Calculated properties

When WC [Fm-3m, no. 225] is calculated with r2SCAN, the magnetic moment is 0.0 μ_B/atom.

We ran r2SCAN on Zr₃NbMoMnGe₃ [P2₁2₁2₁, no. 19] and found that its magnetic moment is 0.0 μ_B/atom.

We ran r2SCAN+rVV10 on ZnBe2O3 [Cmc21] and found that its magnetic moment is 0.0 μ_B/atom.

We ran r2SCAN on HfTiIr₆ [Fm-3m, no. 225] and found that its magnetic moment is 0.0 μ_B/atom.

When Co₃PdTe₄ [P-42m, no. 111] is calculated with r2SCAN+rVV10, the magnetic moment is 0.0 μ_B/atom.

We ran r2SCAN+rVV10 on Ag₂HgSiSe₄ [Pc, no. 7] and found that its magnetic moment is 0.0 μ_B/atom.

When NaNi₂AlO₆ [C2/m, no. 12] is calculated with r2SCAN+U+rVV10, the magnetic moment is 0.0 μ_B/atom.

When Bi₂Zn₂Sb₄Te₄Se₂S₅ [P-3m1, no. 164] is calculated with r2SCAN+rVV10, the magnetic moment is 0.0 μ_B/atom.

When ScCo₁₆Si₁₅ [R3, no. 146] is calculated with r2SCAN, the magnetic moment is 0.0 μ_B/atom.

When LN-type ZnTiO₃ is calculated with r2SCAN+U, the magnetic moment is 0.0 μ_B/atom.

When Cu₃Sb [Cmcm, no. 63] is calculated with r2SCAN, the magnetic moment is 0.0 μ_B/atom.

We ran r2SCAN on Mo₂N₃ [P6₃22, no. 182] and found that its magnetic moment is 0.0 μ_B/atom.